Simulation summary

With r2SCAN, we obtain for V6NiIr5 [No. 10] a number of electrons in occupied 3d states per V atom of 3.9, an occupied V 3d band centre relative to EF of -2.16 eV, a number of electrons in occupied 3d states per Ni atom of 8.8, an occupied Ni 3d band centre relative to EF of -2.20 eV, a number of electrons in occupied 5d states per Ir atom of 7.9 and an occupied Ir 5d band centre relative to EF of -3.63 eV.

Calculations on La3Zn2Al [No. 164] with r2SCAN yield a number of electrons in occupied 5d states per La atom of 2.5, an occupied La 5d band centre relative to EF of -1.63 eV, a number of electrons in occupied 4f states per La atom of 0.1, an occupied La 4f band centre relative to EF of -0.94 eV, a number of electrons in occupied 3d states per Zn atom of 9.9 and an occupied Zn 3d band centre relative to EF of -7.19 eV.

Calculations on BiFeSc2O6 [No. 146] with r2SCAN+U yield a number of electrons in occupied 6s states per Bi atom of 1.8, a normalized first moment of the occupied Bi 6s projected density of states about the VBM of -8.35 eV, a number of electrons in occupied 6p states per Bi atom of 1.3, a normalized first moment of the occupied Bi 6p projected density of states about the VBM of -4.18 eV, a number of electrons in occupied 3d states per Fe atom of 5.6 and a normalized first moment of the occupied Fe 3d projected density of states about the VBM of -6.21 eV.

With r2SCAN+U, we obtain for Pb2UF8 [I4/mmm] a number of electrons in occupied 5f states per U atom of 2.6, a normalized first moment of the occupied U 5f projected density of states about the VBM of -1.11 eV, a number of electrons in occupied 2p states per F atom of 5.5 and a normalized first moment of the occupied F 2p projected density of states about the VBM of -4.57 eV.

Calculations on Mg4Cu [No. 87] with r2SCAN yield a number of electrons in occupied 3d states per Cu atom of 9.9 and an occupied Cu 3d band centre relative to EF of -3.37 eV.

With r2SCAN+rVV10, we obtain for Cs3SnGe2Cl9 [No. 164] a number of electrons in occupied 5p states per Cs atom of 6.0, a normalized first moment of the occupied Cs 5p projected density of states about the VBM of -9.06 eV, a number of electrons in occupied 5s states per Sn atom of 1.9, a normalized first moment of the occupied Sn 5s projected density of states about the VBM of -6.12 eV, a number of electrons in occupied 5p states per Sn atom of 1.4 and a number of electrons in occupied 4s states per Ge atom of 1.9.

Calculations on C13H11N3O3 [No. 7] with r2SCAN+rVV10 yield a number of electrons in occupied 2p states per N atom of 2.7 and a normalized first moment of the occupied N 2p projected density of states about the VBM of -6.29 eV.

Calculations on CsAgAl2Br8 [No. 147] with r2SCAN+rVV10 yield a number of electrons in occupied 5p states per Cs atom of 6.0, a normalized first moment of the occupied Cs 5p projected density of states about the VBM of -6.99 eV, a number of electrons in occupied 4d states per Ag atom of 9.9, a normalized first moment of the occupied Ag 4d projected density of states about the VBM of -1.79 eV, a number of electrons in occupied 3p states per Al atom of 1.6 and a number of electrons in occupied 4p states per Br atom of 5.4.

Calculations on GaPoCl [No. 58] with r2SCAN+rVV10 yield a number of electrons in occupied 4s states per Ga atom of 1.1, a normalized first moment of the occupied Ga 4s projected density of states about the VBM of -6.32 eV, a number of electrons in occupied 4p states per Ga atom of 1.8, a number of electrons in occupied 6p states per Po atom of 3.9, a normalized first moment of the occupied Po 6p projected density of states about the VBM of -2.12 eV and a number of electrons in occupied 3p states per Cl atom of 5.5.

With r2SCAN, we obtain for Zr2AlSi2 [No. 71] a number of electrons in occupied 4d states per Zr atom of 3.3, an occupied Zr 4d band centre relative to EF of -2.60 eV, a number of electrons in occupied 3p states per Al atom of 2.2, an occupied Al 3p band centre relative to EF of -4.49 eV, a number of electrons in occupied 3p states per Si atom of 2.9 and an occupied Si 3p band centre relative to EF of -4.07 eV.

With r2SCAN+rVV10, we obtain for Na2CeHfSe4 [No. 10] a number of electrons in occupied 5d states per Ce atom of 1.9, a number of electrons in occupied 4f states per Ce atom of 1.2, an occupied Ce 4f band centre relative to EF of -0.82 eV, a number of electrons in occupied 5d states per Hf atom of 2.7, a number of electrons in occupied 4p states per Se atom of 4.8 and an occupied Se 4p band centre relative to EF of -4.08 eV.

Calculations on Sr2CoN [No. 123] with r2SCAN+rVV10 yield a number of electrons in occupied 3d states per Co atom of 7.7, an occupied Co 3d band centre relative to EF of -2.37 eV, a number of electrons in occupied 2p states per N atom of 4.5 and an occupied N 2p band centre relative to EF of -4.45 eV.

With r2SCAN, we obtain for Y2Co2IrB6 [Cmmm] a number of electrons in occupied 4d states per Y atom of 2.0, an occupied Y 4d band centre relative to EF of -3.55 eV, a number of electrons in occupied 3d states per Co atom of 7.8, an occupied Co 3d band centre relative to EF of -1.74 eV, a number of electrons in occupied 5d states per Ir atom of 7.8 and an occupied Ir 5d band centre relative to EF of -3.27 eV.

With r2SCAN+rVV10, we obtain for BaLa4S6 [No. 63] a number of electrons in occupied 5p states per Ba atom of 6.0, an occupied Ba 5p band centre relative to EF of -13.91 eV, a number of electrons in occupied 5d states per La atom of 1.9, a number of electrons in occupied 4f states per La atom of 0.2, an occupied La 4f band centre relative to EF of -2.93 eV and a number of electrons in occupied 3p states per S atom of 4.7.

With r2SCAN+rVV10, we obtain for C9H21Bi [No. 7] a number of electrons in occupied 1s states per H atom of 0.7 and a normalized first moment of the occupied H 1s projected density of states about the VBM of -4.87 eV.

With r2SCAN+rVV10, we obtain for KMnAs [No. 129] a number of electrons in occupied 3p states per K atom of 6.0, a normalized first moment of the occupied K 3p projected density of states about the VBM of -14.84 eV, a number of electrons in occupied 3d states per Mn atom of 5.5, a normalized first moment of the occupied Mn 3d projected density of states about the VBM of -2.95 eV, a number of electrons in occupied 4s states per As atom of 1.7 and a normalized first moment of the occupied As 4s projected density of states about the VBM of -10.44 eV.

Calculations on CuCr5S8 [No. 216] with r2SCAN yield a number of electrons in occupied 3d states per Cu atom of 9.6, an occupied Cu 3d band centre relative to EF of -2.19 eV, a number of electrons in occupied 3d states per Cr atom of 4.7, an occupied Cr 3d band centre relative to EF of -2.55 eV, a number of electrons in occupied 3p states per S atom of 4.7 and an occupied S 3p band centre relative to EF of -3.69 eV.

Calculations on BaBe2SnCl8 [R-3] with r2SCAN+rVV10 yield a number of electrons in occupied 5p states per Ba atom of 6.0, a normalized first moment of the occupied Ba 5p projected density of states about the VBM of -11.94 eV, a number of electrons in occupied 5s states per Sn atom of 1.9, a normalized first moment of the occupied Sn 5s projected density of states about the VBM of -4.31 eV, a number of electrons in occupied 5p states per Sn atom of 1.2 and a number of electrons in occupied 3p states per Cl atom of 5.5.

With r2SCAN, we obtain for Pt6CuAl5 [Immm] a number of electrons in occupied 5d states per Pt atom of 9.0, an occupied Pt 5d band centre relative to EF of -4.58 eV, a number of electrons in occupied 3d states per Cu atom of 9.8, an occupied Cu 3d band centre relative to EF of -3.04 eV, a number of electrons in occupied 3p states per Al atom of 2.3 and an occupied Al 3p band centre relative to EF of -5.33 eV.

Calculations on C2H20CdN6O12S2 [P-1] with r2SCAN+rVV10 yield a number of electrons in occupied 2p states per N atom of 4.2, a normalized first moment of the occupied N 2p projected density of states about the VBM of -4.81 eV, a number of electrons in occupied 1s states per H atom of 0.4, a normalized first moment of the occupied H 1s projected density of states about the VBM of -7.23 eV, a number of electrons in occupied 3p states per S atom of 1.2 and a normalized first moment of the occupied S 3p projected density of states about the VBM of -5.90 eV.

Calculations on InPO4·2H2O [P21/c] with r2SCAN yield a number of electrons in occupied 5s states per In atom of 0.5, a normalized first moment of the occupied In 5s projected density of states about the VBM of -6.07 eV, a number of electrons in occupied 5p states per In atom of 0.7, a normalized first moment of the occupied In 5p projected density of states about the VBM of -4.19 eV, a number of electrons in occupied 1s states per H atom of 0.4 and a normalized first moment of the occupied H 1s projected density of states about the VBM of -6.54 eV.

Calculations on LaMg11In [No. 12] with r2SCAN yield a number of electrons in occupied 5d states per La atom of 3.1, an occupied La 5d band centre relative to EF of -1.30 eV, a number of electrons in occupied 4f states per La atom of 0.1, an occupied La 4f band centre relative to EF of -0.93 eV, a number of electrons in occupied 5s states per In atom of 1.6 and an occupied In 5s band centre relative to EF of -5.96 eV.

With r2SCAN+rVV10, we obtain for C6H8N12Zn [No. 2] a number of electrons in occupied 3d states per Zn atom of 9.9, a normalized first moment of the occupied Zn 3d projected density of states about the VBM of -5.32 eV, a number of electrons in occupied 2p states per C atom of 2.6, a normalized first moment of the occupied C 2p projected density of states about the VBM of -6.48 eV, a number of electrons in occupied 2p states per N atom of 3.3 and a normalized first moment of the occupied N 2p projected density of states about the VBM of -4.95 eV.

Calculations on GaSnO2 [R-3m] with r2SCAN yield a number of electrons in occupied 4s states per Ga atom of 0.5, an occupied Ga 4s band centre relative to EF of -7.89 eV, a number of electrons in occupied 4p states per Ga atom of 0.7, an occupied Ga 4p band centre relative to EF of -5.76 eV, a number of electrons in occupied 5s states per Sn atom of 1.4 and an occupied Sn 5s band centre relative to EF of -6.73 eV.